At the MACE-MPA-0 (machine-learned potential) level, Si substituting for S in stannite Cu2CdSnS4 (I-42m) (1 in 16) shows a substitution energy of 1.81 eV.
At the HSE06 level, a cadmium dopant on an indium site in tetragonal Y2IrIn (#123) (on 1 of 8 sublattice sites) (remark: doubtful: it includes the strain energy of another functional's geometry) shows a substitution energy of 0.33 eV.
At the rev-vdW-DF2 level, a chlorine dopant on a selenium site (site 1 of 2) in epsilon-indium monoselenide (on 1 of 16 sublattice sites) shows a substitution energy of 0.15 eV.
According to HSE06, an aluminum dopant on a chromium site in beta-dichromium nitride (on 1 of 18 sublattice sites) (remark: doubtful: the cell isn't fully relaxed) has a substitution energy of -1.37 eV.
According to HSE06, an indium dopant on a molybdenum site in trigonal ZrNbMoN3 (#164) (on 1 of 8 sublattice sites) has a substitution energy of 2.24 eV.
At the r2SCAN level, a palladium dopant on a platinum site in orthorhombic PtTe5 (#65) (on 1 of 6 sublattice sites) (remark: doubtful) shows a substitution energy of 0.06 eV.
At the PBEsol level, a zinc dopant on a niobium site in L12 NbRu3 (#221) (on 1 of 8 sublattice sites) shows a substitution energy of 1.88 eV.
At the MACE-MPA-0 (machine-learned potential) level, substitutional scandium in gold (on 1 of 27 sublattice sites) shows a substitution energy of -2.47 eV.
According to r2SCAN+rVV10, a nickel dopant on a zinc site in trigonal CaZnIn (#157) (on 1 of 9 sublattice sites) has a substitution energy of 0.54 eV.
According to HSE06, an yttrium dopant on an ytterbium site in hexagonal YbPdPb (#189) (on 1 of 9 sublattice sites) (remark: doubtful: it includes the strain energy of another functional's geometry) has a substitution energy of -0.65 eV.
At the HSE06 level, a magnesium dopant on a scandium site (14-fold site) in cubic Sc2Pd (#227) (on 1 of 16 sublattice sites) (remark: doubtful: it includes the strain energy of another functional's geometry) shows a substitution energy of 0.40 eV.
At the PBEsol level, Se substituting for O in Si2N2O (Cmc21) (1 in 12) shows a substitution energy of 4.69 eV.
According to MS-B86bl, a zirconium dopant on a platinum site in trigonal Sn3PtS3Se5 (#156) (on 1 of 4 sublattice sites) (remark: doubtful: it includes the strain energy of another functional's geometry) has a substitution energy of -2.76 eV.
At the PET-OMat-S (machine-learned potential) level, Cl substituting for S (site 2 of 3) in TiMn2S6 (P-3m1) (1 in 24) (remark: doubtful: it includes the strain energy of another functional's geometry) shows a substitution energy of -0.67 eV.
At the PBEsol level, an indium dopant on a vanadium site (site 2 of 2) in orthorhombic WV2IrO8 (#44) (on 1 of 6 sublattice sites) shows a substitution energy of 3.07 eV.
According to PET-OMat-S (machine-learned potential), a titanium dopant on a tantalum site (10-fold site) in orthorhombic ditantalum silicide (#62) (on 1 of 16 sublattice sites) has a substitution energy of -0.35 eV.
According to HSE06+D3(BJ), a hafnium dopant on a bismuth site in tetradymite-type Bi2Te2Se (#166) (on 1 of 14 sublattice sites) (remark: doubtful: it includes the strain energy of another functional's geometry) has a substitution energy of -1.69 eV.
At the r2SCAN+D3(BJ) level, a rhenium dopant on a germanium site (site 2 of 3) in trigonal IrGe4 (#152) (on 1 of 24 sublattice sites) shows a substitution energy of 2.34 eV.
According to r2SCAN+D3(BJ)-ATM, an iodine dopant on a selenium site in tetragonal Mg2CuGaSe4 (#121) (on 1 of 20 sublattice sites) (remark: doubtful: it includes the strain energy of another functional's geometry) has a substitution energy of 1.62 eV.
According to r2SCAN, P substituting for Se in Hg4SeTe3 (Pmn21) (1 in 4) has a substitution energy of 1.21 eV.
According to HSE06, a bismuth dopant on a calcium site in trigonal SrCa2As2 (#164) (on 1 of 12 sublattice sites) (remark: doubtful: it includes the strain energy of another functional's geometry) has a substitution energy of 2.69 eV.
According to HSE06, a hafnium dopant on a tantalum site (site 2 of 2) in monoclinic Ta2WMoN4 (#10) (on 1 of 8 sublattice sites) has a substitution energy of -0.77 eV.
According to PBEsol, a silicon dopant on a germanium site in hexagonal Fe6BGe2 (#189) (on 1 of 6 sublattice sites) has a substitution energy of -0.75 eV.
At the TM level, a gold dopant on a boron site (6-fold site) in orthorhombic magnesium tetraboride (#62) (on 1 of 32 sublattice sites) shows a substitution energy of 4.06 eV.